Calculated properties

With HSE06, we obtain for a regular Al-O bond near the interface of Al2O3 on Ge(001) (0.9 Å into the amorphous Al2O3 from interface 1, the upper (001) face of Ge against Al2O3, total charge 0, reaction: Al-O + HF → Al-F + H-O) (remark: one path at one site in one model; the end is hardly a minimum; not checked against measurements) an energy of the final state relative to the neutral site alone and HF in the gas of 0.78 eV.